Computed values

A B-site vacancy in boron nitride (BN) (space group F-43m) (charge -1, spin 1, about Cs symmetry, nucleus: B with 4 N at 1.49 to 1.58 Å, 3.06 Å from the atom with the most spin) was studied in HSE06 (remark: in a test radical the isotropic part was over 25% off the all-electron value), where its isotropic ¹¹B hyperfine coupling a equals -6.20 MHz and its axial ¹¹B hyperfine coupling b (A∥ = a + 2b) equals 0.84 MHz.